Simulation summary

r2SCAN with HSE06 band edges gives Al on Zr's site in HfZr3O8 in I-42m (site 2b at 0 0 0.5) a no. of unpaired e⁻ (charge +3) of 0.00, a no. of unpaired e⁻ (charge +2) of 1, a no. of unpaired e⁻ (charge +1) of 0.00 and a no. of unpaired e⁻ (charge -1) of 0.00. r2SCAN+rVV10 predicts that CeOI2 in R3m has a single-layer electron affinity of 5.56 eV, a layer height h from lowest to highest nucleus of 4.73 Å, a single-layer strain on separation from the parent crystal of 0.0 %, an interlayer distance in the bulk crystal of 8.14 Å and a shortest interlayer contact distance d_min of 4.11 Å. r2SCAN with HSE06 band edges gives a substitutional F impurity at the O site (F(O)) in Hf2ON2 in No. 1 (1a site (0.56, 0.03, 0.78), most favorable growth conditions for the defect) (remark: further charges may be stable) a formation energy for EF in the middle of the band gap of 0.09 eV. DFT-r2SCAN gives the (010) surface of Zn3WN4 in Pmn21 (ending in Zn2N2 over ZnWN) a Δz of surface N (positive away from the slab center) of -0.04 Å and a Δz of surface Zn (positive away from the slab center) of -0.31 Å. r2SCAN with HSE06 band edges gives a native O interstitial (O(i)) in K4B10O15(OH)4 in No. 15 (in the growth regime where the defect forms most readily) a defect formation energy ΔHD,q (q = +1, EF = EV) of 2.65 eV, a defect formation energy ΔHD,q (q = 0, EF = EV) of 2.63 eV, a defect formation energy ΔHD,q (q = -1, EF = EV) of 5.05 eV and a defect formation energy ΔHD,q (q = -2, EF = EV) of 8.50 eV. r2SCAN with HSE06 band edges gives Ti on Ta's site in Li7TaO6 in R3 a no. of unpaired e⁻ (charge +1) of 2, a no. of unpaired e⁻ (charge 0) of 1, a no. of unpaired e⁻ (charge -1) of 0.00 and a no. of unpaired e⁻ (charge -2) of 1. r2SCAN with HSE06 band edges predicts that a substitutional F impurity at the Te site (F(Te)) in Cu2HfTe3 in No. 12 (4i site at (0.42, 0, 0.64), under the growth conditions most favorable for the defect) has a defect formation energy ΔHD,q (q = +1, EF = EV) of 1.42 eV and a defect formation energy ΔHD,q (q = 0, EF = EV) of 1.90 eV. DFT-r2SCAN gives the perovskite-type LuRh3B(111) surface (terminated by a half-occupied layer of B over LuRh3) a γ_surf of 2.31 J/m^2.